Simulation summary

## RbLaSTe (R3m, no. 160)
GGA-PBEsol results
Debye temperature from elastic wave velocities: 203.6 K